Crystal  Space group  Case  measured  Method  Remark  Result
NbZrGe2Sb2  P4mm  -  -  LDA  -  energy of formation -0.56 eV/atom
CaSrSi4  P-3m1  -  -  PET-OMat-S (machine-learned potential)  -  volume 22.5 Å³/atom
Rh2LaB2P  I4/mmm  -  -  r²SCAN-L  -  density of states within about 0.2 eV of the Fermi level 0.094 states/eV per atom
Fr2CaCl4  I4/mmm  -  -  MS0  -  volume 37.2 Å³/atom
CdPbSSe  P3m1  -  -  HSE06  -  theoretical smallest direct gap 1.833 eV; hole mass (harmonic mean over directions) 1.011 m_e
Sc2ZnO4 spinel  -  -  -  r²SCAN  -  density 4.383 g/cm³; mean distance to the nearest neighbour 2.046 Å; lattice constant a 8.727 Å; mean distance from the Zn site to its 4 nearest neighbours 2.022 Å
CuPtMg2  Fm-3m  -  -  PBEsol  -  Poisson's ratio (Hill average) 0.355
V3Au2  I4/mmm  -  -  PBEsol  -  lowest optical phonon at the zone centre (negative if imaginary) 77.47 cm⁻¹
CsCl-type GaCo  -  at 3 GPa  -  SG4  without LO-TO splitting  top optical phonon 255 cm-1
Pt5S3Se5Te2  P3m1  -3% biaxial strain in the (0001) plane, other dimensions held  -  rVV10  doubtful: two programs disagree under rVV10  energy relative to the unstrained cell 26.36 meV/atom
InAuMg2  P4/mmm  -  -  PBEsol  -  energy of formation -0.32 eV/atom
IrLiS2  R-3m  -  -  HSE06  -  theoretical band gap 2.13 eV
MnCu2Ba2O2Se2  I4/mmm  -  -  PBEsol  -  net moment 0.47 μB/atom
TaMo8  I4/mmm  at 4.5 GPa  -  PBEsol  -  theoretical band gap 0.00 eV
LiBiOSe  P4/nmm  -1.5% biaxial strain in the (001) plane  -  PBEsol  -  lowest optical phonon at the zone centre (negative if imaginary) 59.24 cm⁻¹; mean electronic relative permittivity 8.765; long-wavelength refractive index (mean over directions) 2.961
Mg3Zn4O7  R3m  -  -  r²SCAN  -  lattice constant a 3.225 Å; lattice constant c 55.09 Å; density 4.481 g/cm³; mean distance to the nearest neighbour 1.969 Å
GaSc2N3  Immm  -  -  HSEsol  -  theoretical band gap 1.89 eV
HfCa6S8  Fm-3m  -  -  DD-RSH-CAM  -  theoretical band gap 4.01 eV
MoTiSi  P-62m  -  -  r²SCAN+rVV10  doubtful: it includes the strain energy of another functional's geometry  energy of formation -0.61 eV/atom
SiSn  P-6m2  -0.8% biaxial strain in the (0001) plane  -  MACE-MPA-0 (machine-learned potential)  -  volume 27.3 Å³/atom
YCaC4  Cmmm  -  -  r²SCAN+D3(BJ)  -  volume 14.4 Å³/atom
ScNb3Zr2  P-62m  -  -  MS-B86bl  doubtful: it includes the strain energy of another functional's geometry  energy of formation 0.25 eV/atom
Mg2SiO4  Fddd  -  Mg2SiO4 (forsterite, olivine, Pnma): band gap = 8.8 eV (approximate)  HSE06  -  theoretical band gap 6.00 eV
pseudowollastonite-type strontium metasilicate  -  +0.8% biaxial strain in the (100) plane  -  r²SCAN  -  theoretical smallest direct gap 5.340 eV